{"compound": "MgZn7Se8", "space_group": "F-43m", "system": "interstitial arsenic, ordered alloy", "method": "DFT-r2SCAN", "remark": "the guest may have taken a host atom's site", "Q_Bader(As), q = +3 [e]": 0.57}